Calculated properties

| Crystal | Symmetry | Case | Functional | Result |
|---|---|---|---|---|
| Y5Ru4Ni | P4/mmm | (101) surface, 6.6 Å film | PBEsol | DOS near EF (about ±0.2 eV) 0.969 states/eV per atom |
| KSrRhH6 | F-43m, cubic | (1 1 0) surface, 10.8 Å film | rev-vdW-DF2 | calculated VBM–CBM gap 2.76 eV |